HSE06 on r2SCAN geometries predicts that an O atom (bonded to 1 In, 1 Ga and 1 Zn; 3.41 Å from the defect) at interstitial H (charge -1; as H on metal; nearest metals In at 1.9 Å, Ga at 2.0 Å, Zn at 2.6 Å, Ga at 3.1 Å and Zn at 3.4 Å) in a-InGaZnO4 (remark: such values missed their lab check; a learned potential made the glass; usually not the lowest form at this charge; the sign means little, as η is near 1) has a ¹⁷O quadrupolar coupling constant C_Q of 3.80 MHz.